{"compound": "reaction Si(CH3)3(N(C(CH3)(NCH3))(CH3))* → Si(CH3)2(N(C(CH3)(NCH3))(CH3))* + CH3* on Ru(0001)", "method": "RPBE//rev-vdW-DF2", "E_TS − E(gas-phase reactant) [eV]": 1.43}